{"formula": "AlN", "case": "Sc–vacancy complex (ScAl–VAl), charge -1, spin 1, about Cs symmetry, nucleus: Al with 4 N at 1.87 to 1.90 Å, 1.87 Å from the atom with the most spin, mean of 2 alike", "xc": "r2SCAN on HSE06 geometries", "remark": "the isotropic part lacks core polarization", "²⁷Al isotropic hyperfine coupling constant [MHz]": -14.2, "²⁷Al anisotropic hyperfine constant b (A∥ = a + 2b) [MHz]": 0.46}